Within r²SCAN, LaIrPdGa2 [#129] is found to have a width of the energy range where the principal components of Re ε differ in sign of 0.00 eV and an average interband dielectric loss factor ε″ over the 800–2500 nm band of 35.